compound; case; method; remark; soft-mode frequency along a [cm-1]; soft-mode frequency along b [cm-1]; soft-mode frequency along c [cm-1]; soft-mode share of the ionic permittivity along a; soft-mode share of the ionic permittivity along b; soft-mode share of the ionic permittivity along c
perovskite modification of KTaO₃; (111) film at 0% biaxial strain, space group Pm-3m, pseudocubic axes a ≤ b ≤ c; r2SCAN+rVV10; "this method missed its lab check; r2SCAN+rVV10 missed a lab check of how strain shifts anatase's soft mode; the soft mode is very sensitive to the pseudopotentials"; 88; 88; 88; 0.96; 0.96; 0.96
rock-salt MgO with 2 Y for Mg and 1 Mg vacancy in 16 formula units; lowest arrangement found, stress-free, space group C2, pseudocubic axes a ≤ b ≤ c; r2SCAN+rVV10; this method missed its lab check; 300; 184; 184; 0.14; 0.14; 0.14
BaZrO₃ perovskite (2 Ga_Zr + 1 O vacancy per 8 f.u.); lowest-energy ordering among those sampled, stress-free, SG Amm2, pseudocubic lattice parameters ordered a ≤ b ≤ c; r2SCAN+rVV10; "this method missed its lab check; its symmetry isn't settled"; 128; 128; 114; 0.13; 0.13; 0.57
Zr-site-substituted BaZrO₃ in the perovskite structure (6 Hf per 8 f.u.); stress-free crystal modeled by one SQS with P4/mmm symmetry, pseudocubic lattice constants a ≤ b ≤ c; r2SCAN+rVV10; this method missed its lab check; 114; 114; 111; 0.33; 0.33; 0.26
rs-CaO (16-f.u. supercell, 2 Ca replaced with Zn); one quasi-random cell, stress-free, space group Fmm2, pseudocubic axes a ≤ b ≤ c; PBEsol; "the same calculation in r2SCAN+rVV10 missed its lab check; functionals disagree on whether it's polar; the cell is polar, so this may be a frozen ferroelectric's response"; 53; 39; 39; 0.19; 0.56; 0.56
SrTiO₃ (perovskite, 8 f.u. cell, 2 Na in place of Sr, 2 Ta in place of Ti); monoclinic Cm, one special quasirandom structure, stress-free, pseudocubic axes a ≤ b ≤ c; r2SCAN+rVV10; "this method missed its lab check; the cell is polar, so this may be a frozen ferroelectric's response; its force constants are noisier than usual; omits the quantum motion that keeps real SrTiO3 non-polar"; 149; 146; 146; 0.19; 0.31; 0.31
rutile TiO2 with 1 Y for Ti and 1 Sb for Ti in 16 formula units; lowest arrangement found, stress-free, space group Cm, the ideal rutile cell's axes a ≤ b; LDA; "the same calculation in r2SCAN+rVV10 missed its lab check; the rutile cell can't hold a distortion that may lower it; functionals disagree on how polar it is; the cell is polar, so this may be a frozen ferroelectric's response; undoped rutile TiO2 comes out much too soft"; 26; 26; 50; 0.70; 0.70; 0.80
perovskite modification of PbTiO₃; (110) epitaxial film at a biaxial misfit strain of 0%, P1 phase, pseudocubic axes chosen so that a ≤ b; r2SCAN+rVV10; "this method missed its lab check; the cell is polar, so this may be a frozen ferroelectric's response; r2SCAN+rVV10 missed a lab check of how strain shifts anatase's soft mode"; 84; 56; 56; 0.65; 0.43; 0.90
BaTiO₃ (perovskite, 8 f.u. cell, 6 Nd in place of Ba, 6 Al in place of Ti); one quasi-random cell, stress-free, space group Ama2, pseudocubic axes a ≤ b ≤ c; PBEsol; "the same calculation in r2SCAN+rVV10 missed its lab check; its symmetry isn't settled; one mode may be slightly unstable"; 168; 164; 164; 0.34; 0.19; 0.19
anatase TiO₂ supercell of 16 formula units with 3 V and 1 Li substituting for Ti; most favorable arrangement found, P1 symmetry, no external stress, a ≤ b in the ideal anatase frame; PBEsol; "the same calculation in r2SCAN+rVV10 missed its lab check; the cell is polar, so this may be a frozen ferroelectric's response"; 69; 56; 334; 0.17; 0.34; 0.09
Zr-site-substituted BaZrO₃ in the perovskite structure (4 Sn per 8 f.u.); stress-free crystal modeled by one SQS with P42/mmc symmetry, pseudocubic lattice constants a ≤ b ≤ c; r2SCAN+rVV10; this method missed its lab check; 125; 125; 124; 0.38; 0.38; 0.25